Simulation summary

According to HSE06 hybrid DFT, B replacing Hf in monoclinic HfO₂ [P2₁/c, #14] (ground-state configuration in each charge state) (remark: not checked against measurements) has a formation energy change ΔE_form at the VBM for defect charge -1 and a -1.5% hydrostatic change in cell volume of 55 meV, a formation energy change ΔE_form at the VBM for defect charge -1 and a +1.5% hydrostatic change in cell volume of -33 meV, a formation energy at -2% (001) biaxial strain relative to the unstrained crystal, charge state -1, Fermi level at the valence band maximum of 22 meV, a formation energy at +2% (001) biaxial strain relative to the unstrained crystal, charge state -1, Fermi level at the valence band maximum of -99 meV, a formation energy change ΔE_form at the VBM for defect charge -1 (uniaxial stress ∥ [100], -1% strain) of 89 meV and a formation energy change ΔE_form at the VBM for defect charge -1 (uniaxial stress ∥ [100], +1% strain) of -90 meV.

At the HSE06 hybrid DFT level, N on Si's site next to Zn on Si's site in diamond cubic Si [Fd-3m] (in its lowest form at each charge) shows a formation energy change ΔE_form at the VBM for defect charge -1 and a -1.5% hydrostatic change in cell volume of -199 meV, a formation energy change ΔE_form at the VBM for defect charge -1 and a +1.5% hydrostatic change in cell volume of 168 meV, a ΔEf at -2% biaxial strain in the (001) plane, lowest-energy defect orientation, q = -1, EF = E_VBM of -464 meV, a ΔEf at +2% biaxial strain in the (001) plane, lowest-energy defect orientation, q = -1, EF = E_VBM of 84 meV, a change in defect formation energy at -1% strain under uniaxial stress along [110] for charge state -1, most favorable orientation, Fermi level at the VBM of -168 meV and a change in defect formation energy at +1% strain under uniaxial stress along [110] for charge state -1, most favorable orientation, Fermi level at the VBM of 1 meV.

At the HSE06 hybrid DFT level, the O–H complex (Oᵢ–Hᵢ) in InGaZnO₄ [P2/m, #10] (cations ordered, energetically most favourable configuration at each charge) (remark: the pair may not be bound; the supercell may bias an open shell's anisotropy; not checked against measurements) shows a formation energy change ΔE_form at the VBM for defect charge +2 and a -1.5% hydrostatic change in cell volume of 374 meV, a formation energy change ΔE_form at the VBM for defect charge +2 and a +1.5% hydrostatic change in cell volume of -371 meV, a formation energy at -2% (001) biaxial strain relative to the unstrained crystal, charge state +2, Fermi level at the valence band maximum of -371 meV, a formation energy change ΔE_form at the VBM for defect charge +2 (uniaxial stress ∥ [100], -1% strain) of -38 meV and a formation energy change ΔE_form at the VBM for defect charge +2 (uniaxial stress ∥ [100], +1% strain) of 31 meV.

At the HSE06 hybrid DFT level, B on Si's site next to B on Si's site in β-Si3N4 [P63/m] (in its lowest form at each charge) (remark: the supercell may bias an open shell's anisotropy; not checked against measurements) shows a formation energy change ΔE_form at the VBM for defect charge -1 and a -1.5% hydrostatic change in cell volume of -332 meV, a formation energy change ΔE_form at the VBM for defect charge -1 and a +1.5% hydrostatic change in cell volume of 314 meV, a formation energy at -2% (001) biaxial strain relative to the unstrained crystal, charge state -1, Fermi level at the valence band maximum of -655 meV, a formation energy at +2% (001) biaxial strain relative to the unstrained crystal, charge state -1, Fermi level at the valence band maximum of 499 meV, a change in defect formation energy at -1% strain under uniaxial stress along [100] for charge state -1, most favorable orientation, Fermi level at the VBM of -99 meV and a change in defect formation energy at +1% strain under uniaxial stress along [100] for charge state -1, most favorable orientation, Fermi level at the VBM of 73 meV.

According to HSE06 hybrid DFT, P on the In site in zincblende InP (ground-state configuration in each charge state) has a formation energy change ΔE_form at the VBM for defect charge +2 and a -1.5% hydrostatic change in cell volume of -85 meV, a formation energy change ΔE_form at the VBM for defect charge +2 and a +1.5% hydrostatic change in cell volume of 80 meV, a ΔEf at -2% biaxial strain in the (001) plane, lowest-energy defect orientation, q = +2, EF = E_VBM of 36 meV, a ΔEf at +2% biaxial strain in the (001) plane, lowest-energy defect orientation, q = +2, EF = E_VBM of 345 meV, a change in defect formation energy at -1% strain under uniaxial stress along [110] for charge state +2, most favorable orientation, Fermi level at the VBM of 76 meV and a change in defect formation energy at +1% strain under uniaxial stress along [110] for charge state +2, most favorable orientation, Fermi level at the VBM of 88 meV.

At the DFT (PBEsol) level, Si on Ag's site in Ag [Fm-3m] (remark: this method missed its lab check) shows a hydrostatic strain-induced shift in formation energy at ΔV/V = -1.5% of -22 meV, a hydrostatic strain-induced shift in formation energy at ΔV/V = +1.5% of 21 meV, a strain-induced change in formation energy, (111) biaxial strain of -2% of -40 meV, a strain-induced change in formation energy, (111) biaxial strain of +2% of 36 meV, a formation energy relative to the unstrained crystal at -1% strain under [100] uniaxial stress of -4 meV and a formation energy relative to the unstrained crystal at +1% strain under [100] uniaxial stress of 0 meV.

According to HSE06 hybrid DFT, C on O's site next to interstitial H in monoclinic ZrO2 [P21/c] (in its lowest form at each charge) (remark: not checked against measurements) has a formation energy change ΔE_form at the VBM for defect charge +1 and a -1.5% hydrostatic change in cell volume of 46 meV, a formation energy change ΔE_form at the VBM for defect charge +1 and a +1.5% hydrostatic change in cell volume of -51 meV, a formation energy at -2% (001) biaxial strain relative to the unstrained crystal, charge state +1, Fermi level at the valence band maximum of 175 meV, a formation energy at +2% (001) biaxial strain relative to the unstrained crystal, charge state +1, Fermi level at the valence band maximum of -211 meV, a formation energy change ΔE_form at the VBM for defect charge +1 (uniaxial stress ∥ [100], -1% strain) of 2 meV and a formation energy change ΔE_form at the VBM for defect charge +1 (uniaxial stress ∥ [100], +1% strain) of -1 meV.

At the HSE06 hybrid DFT level, the Zn–O complex (Zn_{Al}–O_{N}) in wurtzite AlN [P6₃mc, #186] (ground-state configuration in each charge state) (remark: not checked against measurements) shows a formation energy change ΔE_form at the VBM for defect charge +1 and a -1.5% hydrostatic change in cell volume of 57 meV, a formation energy change ΔE_form at the VBM for defect charge +1 and a +1.5% hydrostatic change in cell volume of -59 meV, a formation energy at -2% (001) biaxial strain relative to the unstrained crystal, charge state +1, Fermi level at the valence band maximum of 47 meV, a formation energy at +2% (001) biaxial strain relative to the unstrained crystal, charge state +1, Fermi level at the valence band maximum of -55 meV, a change in defect formation energy at -1% strain under uniaxial stress along [100] for charge state +1, most favorable orientation, Fermi level at the VBM of 2 meV and a change in defect formation energy at +1% strain under uniaxial stress along [100] for charge state +1, most favorable orientation, Fermi level at the VBM of -10 meV.

According to DFT (PBEsol), a substitutional Mo impurity in face-centered cubic Ir (remark: this method missed its lab check) has a hydrostatic strain-induced shift in formation energy at ΔV/V = -1.5% of 31 meV, a hydrostatic strain-induced shift in formation energy at ΔV/V = +1.5% of -31 meV, a strain-induced change in formation energy, (111) biaxial strain of -2% of 63 meV, a strain-induced change in formation energy, (111) biaxial strain of +2% of -60 meV, a formation energy relative to the unstrained crystal at -1% strain under [100] uniaxial stress of 8 meV and a formation energy relative to the unstrained crystal at +1% strain under [100] uniaxial stress of -9 meV.

At the HSE06 hybrid DFT level, Si on Al's site next to interstitial H in θ-Al2O3 [C2/m] (in its lowest form at each charge) (remark: not checked against measurements) shows a ΔEf (q = 0) at a hydrostatic volume change ΔV/V0 = -1.5% of 25 meV, a ΔEf (q = 0) at a hydrostatic volume change ΔV/V0 = +1.5% of -22 meV, an E_form(ε_biax = -2%) − E_form(ε_biax = 0), (001) plane, q = 0 of -9 meV, an E_form(ε_biax = +2%) − E_form(ε_biax = 0), (001) plane, q = 0 of 37 meV, a ΔEf (q = 0) at -1% strain under uniaxial stress along [100] of 49 meV and a ΔEf (q = 0) at +1% strain under uniaxial stress along [100] of -43 meV.

At the HSE06 hybrid DFT level, the F–C complex (F_{O}–C_{O}) in bixbyite In₂O₃ (ground-state configuration in each charge state) (remark: the pair may not be bound; not checked against measurements) shows a formation energy change ΔE_form at the VBM for defect charge +3 and a -1.5% hydrostatic change in cell volume of 252 meV, a formation energy change ΔE_form at the VBM for defect charge +3 and a +1.5% hydrostatic change in cell volume of -261 meV, a ΔEf at -2% biaxial strain in the (001) plane, lowest-energy defect orientation, q = +3, EF = E_VBM of 193 meV, a ΔEf at +2% biaxial strain in the (001) plane, lowest-energy defect orientation, q = +3, EF = E_VBM of -464 meV, a change in defect formation energy at -1% strain under uniaxial stress along [110] for charge state +3, most favorable orientation, Fermi level at the VBM of -16 meV and a change in defect formation energy at +1% strain under uniaxial stress along [110] for charge state +3, most favorable orientation, Fermi level at the VBM of -79 meV.

At the HSE06 hybrid DFT level, interstitial Rh in wurtzite GaN [P63mc] (in its lowest form at each charge) (remark: not checked against measurements) shows a formation energy change ΔE_form at the VBM for defect charge +1 and a -1.5% hydrostatic change in cell volume of 313 meV, a formation energy change ΔE_form at the VBM for defect charge +1 and a +1.5% hydrostatic change in cell volume of -300 meV, a formation energy at -2% (001) biaxial strain relative to the unstrained crystal, charge state +1, Fermi level at the valence band maximum of 818 meV, a formation energy at +2% (001) biaxial strain relative to the unstrained crystal, charge state +1, Fermi level at the valence band maximum of -644 meV, a change in defect formation energy at -1% strain under uniaxial stress along [100] for charge state +1, most favorable orientation, Fermi level at the VBM of 172 meV and a change in defect formation energy at +1% strain under uniaxial stress along [100] for charge state +1, most favorable orientation, Fermi level at the VBM of -101 meV.

According to HSE06 hybrid DFT, the H–vacancy complex (Hᵢ–V_{O}) in sinoite (Si₂N₂O) (ground-state configuration in each charge state) (remark: the supercell may bias an open shell's anisotropy; not checked against measurements) has a formation energy change ΔE_form at the VBM for defect charge -2 and a -1.5% hydrostatic change in cell volume of 22 meV, a formation energy change ΔE_form at the VBM for defect charge -2 and a +1.5% hydrostatic change in cell volume of 0 meV, a formation energy at -2% (001) biaxial strain relative to the unstrained crystal, charge state -2, Fermi level at the valence band maximum of -25 meV, a formation energy at +2% (001) biaxial strain relative to the unstrained crystal, charge state -2, Fermi level at the valence band maximum of 23 meV, a formation energy change ΔE_form at the VBM for defect charge -2 (uniaxial stress ∥ [100], -1% strain) of -36 meV and a formation energy change ΔE_form at the VBM for defect charge -2 (uniaxial stress ∥ [100], +1% strain) of 21 meV.

At the DFT (PBEsol) level, Hf replacing Mo in tetragonal MoSi₂ (remark: not checked against measurements) shows a hydrostatic strain-induced shift in formation energy at ΔV/V = -1.5% of 136 meV, a hydrostatic strain-induced shift in formation energy at ΔV/V = +1.5% of -135 meV, a strain-induced change in formation energy, (001) biaxial strain of -2% of 166 meV, a strain-induced change in formation energy, (001) biaxial strain of +2% of -189 meV, a formation energy relative to the unstrained crystal at -1% strain under [100] uniaxial stress of 17 meV and a formation energy relative to the unstrained crystal at +1% strain under [100] uniaxial stress of -47 meV.

At the HSE06 hybrid DFT level, Mo replacing Si in 4H-SiC [P6₃mc, #186] (ground-state configuration in each charge state) (remark: not checked against measurements) shows a formation energy change ΔE_form at the VBM for defect charge +1 and a -1.5% hydrostatic change in cell volume of 128 meV, a formation energy change ΔE_form at the VBM for defect charge +1 and a +1.5% hydrostatic change in cell volume of -124 meV, a formation energy at -2% (001) biaxial strain relative to the unstrained crystal, charge state +1, Fermi level at the valence band maximum of 450 meV, a formation energy at +2% (001) biaxial strain relative to the unstrained crystal, charge state +1, Fermi level at the valence band maximum of -293 meV, a change in defect formation energy at -1% strain under uniaxial stress along [100] for charge state +1, most favorable orientation, Fermi level at the VBM of 124 meV and a change in defect formation energy at +1% strain under uniaxial stress along [100] for charge state +1, most favorable orientation, Fermi level at the VBM of -51 meV.

According to HSE06 hybrid DFT, a vacancy of O in rutile GeO2 [P42/mnm] (in its lowest form at each charge) (remark: not checked against measurements) has a ΔEf (q = 0) at a hydrostatic volume change ΔV/V0 = -1.5% of 42 meV, a ΔEf (q = 0) at a hydrostatic volume change ΔV/V0 = +1.5% of -59 meV, an E_form(ε_biax = -2%) − E_form(ε_biax = 0), (001) plane, q = 0 of 171 meV, an E_form(ε_biax = +2%) − E_form(ε_biax = 0), (001) plane, q = 0 of -308 meV, a ΔEf (q = 0) at -1% strain under uniaxial stress along [100] of 33 meV and a ΔEf (q = 0) at +1% strain under uniaxial stress along [100] of -39 meV.

At the HSE06 hybrid DFT level, Pd replacing Si in alpha-quartz SiO₂ (ground-state configuration in each charge state) (remark: the supercell may bias an open shell's anisotropy; not checked against measurements) shows a formation energy change ΔE_form at the VBM for defect charge +1 and a -1.5% hydrostatic change in cell volume of -9 meV, a formation energy change ΔE_form at the VBM for defect charge +1 and a +1.5% hydrostatic change in cell volume of 17 meV, a formation energy at -2% (001) biaxial strain relative to the unstrained crystal, charge state +1, Fermi level at the valence band maximum of -136 meV, a formation energy at +2% (001) biaxial strain relative to the unstrained crystal, charge state +1, Fermi level at the valence band maximum of 170 meV, a change in defect formation energy at -1% strain under uniaxial stress along [100] for charge state +1, most favorable orientation, Fermi level at the VBM of -52 meV and a change in defect formation energy at +1% strain under uniaxial stress along [100] for charge state +1, most favorable orientation, Fermi level at the VBM of 8 meV.

According to HSE06 hybrid DFT, the vacancy–Si complex (V_{O}–Si_{Y}) in cubic Y₂O₃ (ground-state configuration in each charge state) (remark: the supercell may bias an open shell's anisotropy; not checked against measurements) has a formation energy change ΔE_form at the VBM for defect charge +2 and a -1.5% hydrostatic change in cell volume of -178 meV, a formation energy change ΔE_form at the VBM for defect charge +2 and a +1.5% hydrostatic change in cell volume of 153 meV, a ΔEf at -2% biaxial strain in the (001) plane, lowest-energy defect orientation, q = +2, EF = E_VBM of -269 meV, a ΔEf at +2% biaxial strain in the (001) plane, lowest-energy defect orientation, q = +2, EF = E_VBM of 235 meV, a change in defect formation energy at -1% strain under uniaxial stress along [110] for charge state +2, most favorable orientation, Fermi level at the VBM of -72 meV and a change in defect formation energy at +1% strain under uniaxial stress along [110] for charge state +2, most favorable orientation, Fermi level at the VBM of 25 meV.

According to RPBE, Ga on Co's site in hcp Co [P63/mmc] (remark: this method missed its lab check) has a hydrostatic strain-induced shift in formation energy at ΔV/V = -1.5% of 44 meV, a hydrostatic strain-induced shift in formation energy at ΔV/V = +1.5% of -44 meV, a strain-induced change in formation energy, (001) biaxial strain of -2% of 68 meV, a strain-induced change in formation energy, (001) biaxial strain of +2% of -95 meV, a formation energy relative to the unstrained crystal at -1% strain under [100] uniaxial stress of 9 meV and a formation energy relative to the unstrained crystal at +1% strain under [100] uniaxial stress of -13 meV.

At the HSE06 hybrid DFT level, the vacancy–Cu complex (V_{As}–Cu_{Ga}) in zincblende GaAs [F4̄3m, #216] (ground-state configuration in each charge state) shows a formation energy change ΔE_form at the VBM for defect charge +1 and a -1.5% hydrostatic change in cell volume of 94 meV, a formation energy change ΔE_form at the VBM for defect charge +1 and a +1.5% hydrostatic change in cell volume of -100 meV, a ΔEf at -2% biaxial strain in the (001) plane, lowest-energy defect orientation, q = +1, EF = E_VBM of 180 meV, a ΔEf at +2% biaxial strain in the (001) plane, lowest-energy defect orientation, q = +1, EF = E_VBM of -54 meV, a change in defect formation energy at -1% strain under uniaxial stress along [110] for charge state +1, most favorable orientation, Fermi level at the VBM of 71 meV and a change in defect formation energy at +1% strain under uniaxial stress along [110] for charge state +1, most favorable orientation, Fermi level at the VBM of -26 meV.

According to HSE06 hybrid DFT, Zn replacing Ga in beta-Ga₂O₃ (ground-state configuration in each charge state) (remark: not checked against measurements) has a formation energy change ΔE_form at the VBM for defect charge -1 and a -1.5% hydrostatic change in cell volume of 71 meV, a formation energy change ΔE_form at the VBM for defect charge -1 and a +1.5% hydrostatic change in cell volume of -72 meV, a formation energy at -2% (001) biaxial strain relative to the unstrained crystal, charge state -1, Fermi level at the valence band maximum of 133 meV, a formation energy at +2% (001) biaxial strain relative to the unstrained crystal, charge state -1, Fermi level at the valence band maximum of -257 meV, a formation energy change ΔE_form at the VBM for defect charge -1 (uniaxial stress ∥ [100], -1% strain) of 16 meV and a formation energy change ΔE_form at the VBM for defect charge -1 (uniaxial stress ∥ [100], +1% strain) of -19 meV.

According to DFT (PBEsol), Cu replacing Co in B20 CoSi (remark: not checked against measurements) has a hydrostatic strain-induced shift in formation energy at ΔV/V = -1.5% of 58 meV, a hydrostatic strain-induced shift in formation energy at ΔV/V = +1.5% of -57 meV, a strain-induced change in formation energy, (001) biaxial strain of -2% of 97 meV, a strain-induced change in formation energy, (001) biaxial strain of +2% of -89 meV, a formation energy relative to the unstrained crystal at -1% strain under [100] uniaxial stress of 17 meV and a formation energy relative to the unstrained crystal at +1% strain under [100] uniaxial stress of -16 meV.

According to DFT (PBEsol), Pt on Ni's site in B2 NiAl [Pm-3m] (remark: not checked against measurements) has a hydrostatic strain-induced shift in formation energy at ΔV/V = -1.5% of 96 meV, a hydrostatic strain-induced shift in formation energy at ΔV/V = +1.5% of -90 meV, a strain-induced change in formation energy, (001) biaxial strain of -2% of 93 meV, a strain-induced change in formation energy, (001) biaxial strain of +2% of -78 meV, a formation energy relative to the unstrained crystal at -1% strain under [100] uniaxial stress of 14 meV and a formation energy relative to the unstrained crystal at +1% strain under [100] uniaxial stress of -12 meV.

At the DFT (PBEsol) level, Pd on W's site in W [Im-3m] (remark: this method missed its lab check) shows a hydrostatic strain-induced shift in formation energy at ΔV/V = -1.5% of -22 meV, a hydrostatic strain-induced shift in formation energy at ΔV/V = +1.5% of 17 meV, a strain-induced change in formation energy, (110) biaxial strain of -2% of -62 meV, a strain-induced change in formation energy, (110) biaxial strain of +2% of 0 meV, a formation energy relative to the unstrained crystal at -1% strain under [100] uniaxial stress of -18 meV and a formation energy relative to the unstrained crystal at +1% strain under [100] uniaxial stress of -6 meV.